DFT results

Formula & Symmetry & Theory & Result & observed \\
\hline
C16H12O3 & P21 & r2SCAN+rVV10 & conduction-band density-of-states effective mass 4.8 m₀; N$_C$ (300 K) 2.7e+20 cm^-3; splitting between the lowest and second-lowest conduction bands 0.03 eV; effective mass (holes) 7.6 m₀; DOS effective mass m*$_{DOS}$ (holes) 4.9 m₀; VB effective density of states at 300 K 2.7e+20 cm^-3 & - \\
hexagonal Ba7 Br2 Cl12 & P$\bar{6}$ & r2SCAN+rVV10 & conduction-band density-of-states effective mass 0.64 m₀; N$_C$ (300 K) 1.3e+19 cm^-3; splitting between the lowest and second-lowest conduction bands 0.44 eV; effective mass (holes) 4.1 m₀; DOS effective mass m*$_{DOS}$ (holes) 6.0 m₀; VB effective density of states at 300 K 3.7e+20 cm^-3 & - \\
K2PbCl2F2 & I4/mmm & r2SCAN+rVV10 & conduction-band density-of-states effective mass 1.3 m₀; N$_C$ (300 K) 3.6e+19 cm^-3; splitting between the lowest and second-lowest conduction bands 0.00 eV; effective mass (holes) 0.61 m₀; DOS effective mass m*$_{DOS}$ (holes) 1.6 m₀; VB effective density of states at 300 K 5.3e+19 cm^-3 & - \\
orthorhombic C2 Li1 N4 Sc1 & Pbcn & DFT-r2SCAN & conduction-band density-of-states effective mass 4.6 m₀; N$_C$ (300 K) 2.5e+20 cm^-3; splitting between the lowest and second-lowest conduction bands 0.00 eV; effective mass (holes) 1.3 m₀; DOS effective mass m*$_{DOS}$ (holes) 2.0 m₀; VB effective density of states at 300 K 6.9e+19 cm^-3 & - \\
tetragonal F4 Sn1 & I4$_1$/a & DFT-r2SCAN & conduction-band density-of-states effective mass 0.54 m₀; N$_C$ (300 K) 1e+19 cm^-3; splitting between the lowest and second-lowest conduction bands 3.42 eV; effective mass (holes) 4.3 m₀; DOS effective mass m*$_{DOS}$ (holes) 9.5 m₀; VB effective density of states at 300 K 7.4e+20 cm^-3 & - \\
monoclinic Ac1 Rb2 Se4 Y1 & P2/m & r2SCAN+rVV10 & conduction-band density-of-states effective mass 0.86 m₀; N$_C$ (300 K) 2e+19 cm^-3; splitting between the lowest and second-lowest conduction bands 0.06 eV; effective mass (holes) 0.95 m₀; DOS effective mass m*$_{DOS}$ (holes) 1.3 m₀; VB effective density of states at 300 K 3.6e+19 cm^-3 & - \\
orthorhombic Mg1 Se1 & Pmmn & r2SCAN+rVV10 & conduction-band density-of-states effective mass 0.24 m₀; N$_C$ (300 K) 2.9e+18 cm^-3; splitting between the lowest and second-lowest conduction bands 0.61 eV; effective mass (holes) 1.5 m₀; DOS effective mass m*$_{DOS}$ (holes) 2.9 m₀; VB effective density of states at 300 K 1.2e+20 cm^-3 & - \\
monoclinic Rb$_2$KYF$_6$ & - & DFT-r2SCAN & conduction-band density-of-states effective mass 0.54 m₀; N$_C$ (300 K) 1e+19 cm^-3; splitting between the lowest and second-lowest conduction bands 1.66 eV; effective mass (holes) 48 m₀; DOS effective mass m*$_{DOS}$ (holes) 30 m₀; VB effective density of states at 300 K 4.1e+21 cm^-3 & - \\
monoclinic Ag2 Co3 F8 & C2/m & r2SCAN+U & conduction-band density-of-states effective mass 0.35 m₀; N$_C$ (300 K) 5.1e+18 cm^-3; energy separation to the next conduction band of the same spin 4.13 eV; energy separation to the opposite-spin conduction band minimum 0.15 eV; effective mass (holes) 8.5 m₀; DOS effective mass m*$_{DOS}$ (holes) 6.2 m₀ & - \\
monoclinic Mg2 N2 Zn1 & C2/m & DFT-r2SCAN & conduction-band density-of-states effective mass 0.23 m₀; N$_C$ (300 K) 2.7e+18 cm^-3; splitting between the lowest and second-lowest conduction bands 2.66 eV; effective mass (holes) 2.1 m₀; DOS effective mass m*$_{DOS}$ (holes) 8.5 m₀; VB effective density of states at 300 K 6.2e+20 cm^-3 & - \\
orthorhombic Ag1 P1 Se2 & P2$_1$2$_1$2$_1$ & r2SCAN+rVV10 & conduction-band density-of-states effective mass 1.8 m₀; N$_C$ (300 K) 6.2e+19 cm^-3; splitting between the lowest and second-lowest conduction bands 0.00 eV; effective mass (holes) 0.63 m₀; DOS effective mass m*$_{DOS}$ (holes) 1.2 m₀; VB effective density of states at 300 K 3.4e+19 cm^-3 & - \\
orthorhombic Li1 Mo1 O6 P1 & Pbcn & DFT-r2SCAN & conduction-band density-of-states effective mass 4.6 m₀; N$_C$ (300 K) 2.4e+20 cm^-3; splitting between the lowest and second-lowest conduction bands 0.00 eV; effective mass (holes) 3.8 m₀; DOS effective mass m*$_{DOS}$ (holes) 4.5 m₀; VB effective density of states at 300 K 2.4e+20 cm^-3 & - \\
orthorhombic Mg2 O4 Si1 & Cmc2$_1$ & DFT-r2SCAN & conduction-band density-of-states effective mass 0.39 m₀; N$_C$ (300 K) 6.1e+18 cm^-3; splitting between the lowest and second-lowest conduction bands 1.63 eV; effective mass (holes) 2.1 m₀; DOS effective mass m*$_{DOS}$ (holes) 5.9 m₀; VB effective density of states at 300 K 3.6e+20 cm^-3 & - \\
hexagonal Ba1 Co1 O4 Si1 & P6$_3$ & r2SCAN+U & conduction-band density-of-states effective mass 0.61 m₀; N$_C$ (300 K) 1.2e+19 cm^-3; energy separation to the next conduction band of the same spin 0.12 eV; effective mass (holes) 43 m₀; DOS effective mass m*$_{DOS}$ (holes) 17 m₀; VB effective density of states at 300 K 1.8e+21 cm^-3 & - \\
tetragonal Ni2 O5 S1 & I4$_1$/amd & r2SCAN+U & conduction-band density-of-states effective mass 21 m₀; N$_C$ (300 K) 2.4e+21 cm^-3; energy separation to the next conduction band of the same spin 0.00 eV; effective mass (holes) 5.2 m₀; DOS effective mass m*$_{DOS}$ (holes) 6.1 m₀; VB effective density of states at 300 K 3.7e+20 cm^-3 & - \\
GaP3O9 & P21/c & DFT-r2SCAN & conduction-band density-of-states effective mass 0.56 m₀; N$_C$ (300 K) 1e+19 cm^-3; splitting between the lowest and second-lowest conduction bands 0.40 eV; effective mass (holes) 8.2 m₀; DOS effective mass m*$_{DOS}$ (holes) 8.7 m₀; VB effective density of states at 300 K 6.4e+20 cm^-3 & - \\
hexagonal Bi1 Na1 Rb2 & P6$_3$/mmc & r2SCAN+rVV10 & conduction-band density-of-states effective mass 0.11 m₀; N$_C$ (300 K) 8.6e+17 cm^-3; splitting between the lowest and second-lowest conduction bands 1.66 eV; effective mass (holes) 2.0 m₀; DOS effective mass m*$_{DOS}$ (holes) 3.2 m₀; VB effective density of states at 300 K 1.4e+20 cm^-3 & - \\
monoclinic Br4 Hf1 I2 Tl2 & C2/m & r2SCAN+rVV10 & conduction-band density-of-states effective mass 2.7 m₀; N$_C$ (300 K) 1.1e+20 cm^-3; splitting between the lowest and second-lowest conduction bands 0.00 eV; effective mass (holes) 1.6 m₀; DOS effective mass m*$_{DOS}$ (holes) 4.7 m₀; VB effective density of states at 300 K 2.5e+20 cm^-3 & - \\
orthorhombic Cl1 Eu1 O3 Se1 & Pnma & DFT-r2SCAN & conduction-band density-of-states effective mass 23 m₀; N$_C$ (300 K) 2.7e+21 cm^-3; energy separation to the next conduction band of the same spin 0.00 eV; effective mass (holes) 9.9 m₀; DOS effective mass m*$_{DOS}$ (holes) 12 m₀; VB effective density of states at 300 K 9.9e+20 cm^-3 & - \\
ZnMnGe2O6 & P21/c & r2SCAN+U & conduction-band density-of-states effective mass 0.35 m₀; N$_C$ (300 K) 5.1e+18 cm^-3; energy separation to the next conduction band of the same spin 1.76 eV; effective mass (holes) 19 m₀; DOS effective mass m*$_{DOS}$ (holes) 15 m₀; VB effective density of states at 300 K 1.5e+21 cm^-3 & - \\
orthorhombic F8 Pb1 Pu1 Tl2 & Pmmm & DFT-r2SCAN & conduction-band density-of-states effective mass 30 m₀; N$_C$ (300 K) 4.1e+21 cm^-3; energy separation to the next conduction band of the same spin 0.00 eV; effective mass (holes) 6.4 m₀; DOS effective mass m*$_{DOS}$ (holes) 5.8 m₀; VB effective density of states at 300 K 3.5e+20 cm^-3 & - \\
tetragonal Br5 Cs2 Cu1 & I4mm & r2SCAN+rVV10 & conduction-band density-of-states effective mass 7.0 m₀; N$_C$ (300 K) 4.6e+20 cm^-3; splitting between the lowest and second-lowest conduction bands 3.92 eV; effective mass (holes) 2.1 m₀; DOS effective mass m*$_{DOS}$ (holes) 3.1 m₀; VB effective density of states at 300 K 1.4e+20 cm^-3 & - \\
tetragonal Ge1 P2 Zn1 & P$\bar{4}$m2 & DFT-r2SCAN & conduction-band density-of-states effective mass 0.30 m₀; N$_C$ (300 K) 4.1e+18 cm^-3; splitting between the lowest and second-lowest conduction bands 2.29 eV; effective mass (holes) 0.34 m₀; DOS effective mass m*$_{DOS}$ (holes) 0.88 m₀; VB effective density of states at 300 K 2.1e+19 cm^-3 & Ge1 P2 Zn1 (I-42d): hole mass 0.5 m_e (260 to 430 K, transport) \\
orthorhombic Cu1 K2 Se4 Ta1 & Fddd & r2SCAN+rVV10 & conduction-band density-of-states effective mass 3.9 m₀; N$_C$ (300 K) 1.9e+20 cm^-3; splitting between the lowest and second-lowest conduction bands 0.00 eV; effective mass (holes) 1.9 m₀; DOS effective mass m*$_{DOS}$ (holes) 4.2 m₀; VB effective density of states at 300 K 2.2e+20 cm^-3 & - \\